DFT results

According to r2SCAN meta-GGA, the Ba-Mg-Ga compound BaMg9Ga3 [C2/m] has a modulus of rigidity (G) of 27.3 GPa, a Young's modulus of 67.1 GPa, a ν of 0.23, a density of 3.20 g/cm3, a bulk modulus B of 41.4 GPa and an A^U of 0.24.

At the r2SCAN meta-GGA level, the Mn-Ru-Pd-Al compound MnRuPdAl [F-43m] shows a modulus of rigidity (G) of 83.6 GPa, a Young's modulus of 218 GPa, a ν of 0.30, a density of 8.67 g/cm3, a bulk modulus B of 185 GPa and an A^U of 0.85.